Simulation summary

At the MACE-MPA-0+D3(BJ) (machine-learned potential) level, Ba1 O9 Sr2 Zr3 (space group P-3m1, No. 164) (on the lattice of BaSr2Ti3O9) (remark: without LO-TO splitting) shows a highest optical phonon frequency at Γ of 1059 cm⁻¹.
At the PBE level, Sb (space group P6/mmm, No. 191) shows a mean density of states in a window of roughly ±0.2 eV centred on EF of 0.549 states/eV per atom and a mean Fermi velocity ⟨vF⟩ of 15.29 10⁵ m/s.
At the HSEsol level, Cd1 S6 Sn5 (space group Pm, No. 6) (+1.5% biaxial strain in the (010) plane, other dimensions held) shows a calculated lowest direct bandgap of 1.299 eV.
At the LDA level, a sheet of Sb8Se6Te5S (+3% biaxial strain in its plane) (remark: doubtful) shows a VBM depth below vacuum of 4.89 eV.
At the TPSS level, Pt1 Si8 Ti6 Zr1 (space group Pm, No. 6) shows a mean density of states in a window of roughly ±0.4 eV centred on EF of 0.514 states/eV per atom.
At the PBE level, Ba2 O6 Sn1 Ti1 (space group P4/mmm, No. 123) shows a calculated Eg of 1.66 eV.
At the PBE+U level, GdNi10Si2 (space group Immm) shows a volume per atom of 12.1 Å^3/atom.
According to TPSS, C2 Ta1 Ti1 (space group C2/m, No. 12) has a calculated Eg of 0.00 eV.
At the PBE level, Ge3 Ni4 Si1 (space group Pm, No. 6) (+1% biaxial strain in the (001) plane) shows a volume per atom of 13.5 Å^3/atom.
At the PBE level, a sheet of Al2SeS (+1% biaxial strain in its plane) shows a hole eff. mass (directional harmonic avg.) of 2.620 m₀, an E_strain of 1.656 meV/atom and an average in-plane stress (tensile positive) of 0.936 N/m.
According to PBEsol, Fe1 Ni1 Pd1 Pt1 (space group Pmmm, No. 47) (-1% uniaxial strain along [001]) has a calculated Eg of 0.00 eV.
At the HSE06@PBE level, Nowotny–Juza LiMgAs (+1.5% uniaxial strain along [001], other dimensions held) shows a calculated Eg of 1.98 eV.
According to PET-OMAD-S (machine-learned potential), C5 Nb2 Ta3 (space group C2/m, No. 12) (+2% uniaxial strain along [010]) has a volume per atom of 11.1 Å^3/atom.
According to PBEsol, Al2 Co2 Cu1 Ni1 (space group P-4m2, No. 115) has an a of 4.025 angstrom, a unit-cell edge length c of 10.26 angstrom, a crystal density of 5.876 g/cm³ and an average distance from each atom to its closest neighbor of 2.344 angstrom.
According to PBE, As1 In2 N1 (space group P3m1, No. 156) (-1.5% biaxial strain in the (0001) plane) has a mean density of states in a window of roughly ±0.4 eV centred on EF of 0.167 states/eV per atom, an E_strain of 3.944 meV/atom and a mean biaxial stress (tension positive) of -1.781 GPa.
According to PBE, Ni1 Pd2 Ru1 Si2 (space group P3m1, No. 156) has a calculated Eg of 0.00 eV.